{"formula": "gaseous SbCl3(py)⁻", "case": "doublet, in loosely held pieces, anion of: trichloro(pyridine)antimony", "xc": "ωB97X-D3(BJ)", "minimum interatomic separation between Sb and Cl [Å]": 2.370, "d(Sb–N) [Å]": 6.248}